First-principles data

Calculations on the (110) surface of TiMoN in I41md (4.4 Å film) with vdW-DF-C09 (remark: doubtful: it includes the strain energy of another functional's geometry) yield a surface energy per unit area of 3.36 J/m².